RPBE gives Co diffusion along the Σ11 [1$\bar{1}$0] symmetric tilt boundary with a (113) boundary plane in fcc Ir (remark: the same calculation in r2SCAN missed its lab check) a segregation energy relative to the most stable site in bulk Ir (negative = favourable) of -0.10 eV.